Simulation summary

UBi2O6 (P-3m1, No. 164) / DFT (r2SCAN) / mass density 9.99 g/cm³ / formation energy with respect to competing phases 22 meV per atom / atomisation energy per atom 5.21 eV per atom
PdP4S3 (I-43m, No. 217) / r²SCAN+rVV10 / mass density 2.14 g/cm³ / formation energy with respect to competing phases 115 meV per atom / atomisation energy per atom 3.69 eV per atom
Hf2Zr3Ir3N (P4/mmm) / DFT (r2SCAN) / mass density 13.28 g/cm³ / formation energy with respect to competing phases 111 meV per atom / atomisation energy per atom 7.29 eV per atom / DOS at the Fermi level 0.52 per eV per atom
Pb2PoSe (P4/mmm) / r²SCAN+rVV10 / mass density 8.88 g/cm³ / formation energy with respect to competing phases 65 meV per atom / atomisation energy per atom 3.27 eV per atom
AlAuGeSe4 (I-4, No. 82) / DFT (r2SCAN) / mass density 5.71 g/cm³ / formation energy with respect to competing phases 59 meV per atom / atomisation energy per atom 3.47 eV per atom
Rh2H3 (P-4m2, No. 115) / DFT (r2SCAN) / mass density 9.17 g/cm³ / atomisation energy per atom 3.54 eV per atom / DOS at the Fermi level 0.705 per eV per atom
Zn4Rb2As3H (P-3m1, No. 164) / r²SCAN+D3 / mass density 4.80 g/cm³ / formation energy with respect to competing phases 77 meV per atom
AuSrSb (P63/mmc, No. 194) / DFT (r2SCAN) / mass density 7.96 g/cm³ / atomisation energy per atom 3.61 eV per atom / DOS at the Fermi level 0.03 per eV per atom